Computed values

## Ni4Rh in I4/m
SevenNet-l3i5 (machine-learned potential) results
VRH shear modulus G: 77.70 GPa
Young's modulus (Voigt–Reuss–Hill average): 210.1 GPa
elastic stiffness constant C$_{11}$: 323.2 GPa
elastic stiffness constant C$_{12}$: 183.9 GPa
elastic stiffness constant C$_{13}$: 205.4 GPa
elastic stiffness constant C$_{33}$: 293.0 GPa